glassy As2Se3, reaction Se-Se + HF → Se-F + H-Se of one molecule with one Se-Se bond, at one 2.33 Å bond picked as typical, with the attacked Se bonded to 1 Se and 1 As, and the leaving Se to 1 Se and 1 As at an angle of 103° to the bond by r2SCAN+rVV10 (remark: a learned potential made the glass) → zero-point energy correction to the pre-reaction complex energy (relative to the free gas and the empty glass) 0.04 eV, ZPVE contribution to the reaction energy ΔE_r (w.r.t. the gas-phase reactant and guest-free glass) -0.03 eV